First-principles data

We ran LDA+U on orthorhombic ordered PbZr<sub>0.5</sub>Ti<sub>0.5</sub>O<sub>3</sub> (Imm2, #44) and found that its hole mass (harmonic mean over directions) is 0.477 m_e.
We ran PBEsol on hexagonal Ta<sub>5</sub>C<sub>6</sub> (P6<sub>3</sub>/mcm, #193) (lattice fixed to that of Ta<sub>5</sub>N<sub>6</sub>) and found that its density of states within about 0.4 eV of the Fermi level is 0.353 states/eV per atom.
When orthorhombic Ti<sub>2</sub>WVSi<sub>4</sub> (Pmmm, #47) is calculated with revTPSS, the volume is 14 Å³/atom.
We ran PBEsol+U on MnNiCl4 (Cmmm) and found that its net magnetic moment is 0.5 μB/atom.